{"compound": "BiInSe₃", "space_group": "R3m", "method": "phonons at Γ and the response to a field (r²SCAN+rVV10)", "static dielectric constant εs (AMSET input)": 38.6, "effective phonon energy for polar optical scattering [meV]": 20}
{"compound": "KCu₃S₂", "space_group": "P-3m1", "method": "r²SCAN+rVV10", "dn_avg/dP [10⁻³ per GPa]": 64.97, "maximum stress-optic constant C [per TPa]": 56.85, "maximum acousto-optical figure of merit n⁶p²/(ρv³) for longitudinal sound waves [10⁻¹⁵ s³/kg]": 165.26, "maximum n⁷p²/(ρv) for Brillouin scattering [10⁻⁹ m² s/kg]": 2646}
{"compound": "Ge7Te8", "space_group": "Fm-3m", "method": "r²SCAN+rVV10", "cell volume per atom [Å³/atom]": 26.6}
{"compound": "neodymium niobate (NdNbO₄)", "space_group": "I4₁/amd", "method": "r²SCANh", "remark": "4f levels left out", "calculated min. direct gap [eV]": 5.59, "calculated electronic band gap Eg with SOC included [eV]": 5.56}